Simulation summary

## Ra$_5$Nb$_4$O$_{15}$ (space group P$\bar{3}$m1)
DFT-r2SCAN results
ρ: 7.97 g cm⁻³
energy relative to competing phases: -25 meV atom⁻¹
atomization energy per atom: 6.28 eV atom⁻¹

## Lu2Ru2O7 (space group Fd-3m)
r2SCAN+U results
computed energy gap: 1.50 eV

## NaMg$_{30}$AlO$_{32}$ (space group P4/mmm)
a fit to the RPA's screening (on r2SCAN's bands) results
inverse screening radius: 1.43 Å⁻¹

## Sb$_4$Te$_2$Se (space group R$\bar{3}$m)
DFT-r2SCAN results
enthalpy of formation: -0.13 eV atom⁻¹

## Ba$_2$Sn$_3$O$_8$ (space group C2/m)
r2SCAN+U results
magnetic moment per atom: 0.00 Bohr magnetons per atom

## zinc-blende aluminium phosphide
derived from HSE06, and from the study of doping limits (r2SCAN+rVV10, against HSE06's band edges) results
separation of the n-type and p-type Fermi-level pinning energies: 3.37 eV

## Y3C (space group C2/m)
r2SCAN+D4 results
bulk modulus K: 54 GPa

## Mg$_2$PbSnP$_4$ (space group I$\bar{4}$)
DFT-HSE06 results
computed energy gap: 1.48 eV

## CrCu$_{48}$Sn$_{15}$ (space group Fmm2), non-spin-polarized
DFT-r2SCAN results
enthalpy of formation: 0.07 eV atom⁻¹

## Sr$_2$PtTiO$_6$ (space group I4/m), interstitial hydrogen atom (H$_{\mathrm{i}}$)
r2SCAN, against HSE06's band edges results
position of the defect's donor level below E$_{CBM}$: 0.31 eV
deepest defect energy level (above the VBM or below the CBM, whichever is closer): 0.31 eV
acceptor level above the VBM: 2.27 eV
formation energy of H_i⁺ at the VBM: -0.66 eV

## MoSi2-type FeAl$_2$ (space group I4/mmm)
DFT-r2SCAN results
magnetic moment per atom: 0.00 Bohr magnetons per atom

## gallium antimonate (space group Cmmm)
r2SCAN+rVV10 results
magnetic moment per atom: 0.00 Bohr magnetons per atom

## NbFeAl (space group Amm2)
DFT-r2SCAN results
enthalpy of formation: -0.31 eV atom⁻¹

## TmPt$_2$Si (space group Pnma), (211) facet
DFT-r2SCAN results
vacuum work function: 4.31 eV

## ZnGaPS (space group R3m)
DFT-r2SCAN results
ρ: 4.11 g cm⁻³
energy relative to competing phases: 25 meV atom⁻¹
atomization energy per atom: 3.38 eV atom⁻¹

## La$_2$IrCu$_3$ (space group Pmmn), slab: large
DFT-r2SCAN results
r²SCAN adsorption energy of F: -2.336 eV